DFT results

r²SCAN run on Ag7Al3 (Pm), Au substituting for Ag (site 3 of 7), 1 in 28 finished: energy of substitution = -0.34 eV
r²SCAN run on L10 CoPt, Pb atom occupying a Co lattice site, 1 in 16 (remark: doubtful: it includes the strain energy of another functional's geometry) finished: energy of substitution = 1.06 eV
r²SCAN run on europium (Eu) (P63/mmc), (10-11) face, 11.6 Å film (remark: doubtful: it includes the strain energy of another functional's geometry) finished: surface energy γ = 0.55 J/m^2
HSE06 run on SrCa2YSe4 (P2/m), neutral missing Y atom, 32-atom cell finished: N(E) within ~0.4 eV of EF = 0.144 states/eV per atom